Calculated properties

Calculations on a (110)-oriented surface of ordered PbS$_{0.5}$Se$_{0.5}$ (P4/mmm) (12.0 Å film) with WC (remark: doubtful: it includes the strain energy of another functional's geometry) yield a surface energy σ of 0.23 J m-2.
Calculations on a (001)-oriented surface of ordered Ge$_{0.5}$Sn$_{0.5}$O$_2$ (P2$_1$/c) (5.1 Å film) with r²SCAN+D3(BJ)-ATM (remark: doubtful: it includes the strain energy of another functional's geometry) yield a surface energy σ of 1.65 J m-2.
Calculations on a (001)-oriented surface of Mg-Al compound MgAl (Fd-3m) (4.2 Å film) with MEAM (force field) yield a surface energy σ of 0.73 J m-2.
Calculations on the (11-20) surface of CdZnSSe (R3m) (12.0 Å film) with MACE-MPA-0 (machine-learned potential) yield a surface energy σ of 0.18 J m-2.
With DFT (PBE), we obtain for a (001)-oriented surface of argutite (germanium dioxide) (4.3 Å film) (remark: doubtful: it includes the strain energy of another functional's geometry) a surface energy σ of 2.16 J m-2.
With DFT-LDA, we obtain for a (100)-oriented surface of ordered Mg$_{0.6}$Zn$_{0.4}$O (C2/m) (8.6 Å film) (remark: doubtful: it includes the strain energy of another functional's geometry) a surface energy σ of 3.22 J m-2.
With MACE-MPA-0 (machine-learned potential), we obtain for a (110)-oriented surface of Ti-Co-Cu compound TiCoCu$_2$ (Pmmm) (8.7 Å film) a surface energy σ of 1.43 J m-2.
With DFT-LDA, we obtain for the (0001) surface of W4Re (R-3m) (13.6 Å film) (remark: doubtful: it includes the strain energy of another functional's geometry) a surface energy σ of 3.89 J m-2.
Calculations on a (11-20)-oriented surface of titanium tungsten nitride TiWN$_2$ (P-6m2) (4.3 Å film) with DFT (PBE) (remark: doubtful: it includes the strain energy of another functional's geometry) yield a surface energy σ of 2.93 J m-2.
Calculations on the (11-20) surface of Ga4AlP5 (R3m) (7.6 Å film) with DFT (PBEsol) (remark: doubtful: it includes the strain energy of another functional's geometry) yield a surface energy σ of 0.88 J m-2.
Calculations on a (110)-oriented surface of C1 N1 Zr2 (P4/mmm) (11.5 Å film) with DFT (PBEsol) yield a surface energy σ of 1.68 J m-2.
With r2SCAN meta-GGA, we obtain for a (11-20)-oriented surface of C1 Hf1 N1 Zr1 (R3m) (6.5 Å film) (remark: doubtful: it includes the strain energy of another functional's geometry) a surface energy σ of 3.27 J m-2.